TlCdMoF7 (Cmcm) was studied in r2SCAN+U, where its Mo magnetic moment equals 1.15 Bohr magnetons.